Simulation summary

| Crystal | Case | Theory | Remark | Result |
|---|---|---|---|---|
| AlFI adsorbed on Al-terminated Al3Ti(110) | - | r²SCAN+rVV10//rev-vdW-DF2 | the same calculation in rev-vdW-DF2 missed its lab check | ΔE_form (ref. Al(s), HF(g), HI(g), H2(g)) -3.86 eV |
| interstitial O in amorphous InGaZnO4 of low density (5.53 g/cm³) | at a site where it rests at charge 0 as a peroxide ion, with O bonded to Ga at 1.91 Å, Zn at 2.02 Å, and O bonded to Zn at 1.90 Å, In at 2.20 Å, Fermi level at the conduction band minimum, against ½O2 | r2SCAN | a learned potential made the glass; not checked against measurements, and a related check on crystals missed; a single hole may be bound too weakly; one site in one model; includes a lasting rearrangement of the glass; a lower form of another sort isn't counted | E^f (q = -1) 0.12 eV |
| an O vacancy near the interface of amorphous Al2O3 on bixbyite In2O3(001) | 7.3 Å into the bixbyite In2O3 from interface 1, at a site bonded to 4 In, Fermi level at the VBM of bixbyite In2O3, against O2 molecules | r2SCAN | one site in one model; not checked against measurements | defect formation energy E_f for q = +1 2.26 eV; defect formation energy E_f for q = 0 4.20 eV |
| Ti(NH)Br3 adsorbed on N/Ti-terminated TiN(100) | - | r²SCAN+rVV10//rev-vdW-DF2 | the same calculation in rev-vdW-DF2 missed its lab check | ΔE_form (ref. Ti(s), HBr(g), NH3(g), H2(g)) -8.26 eV |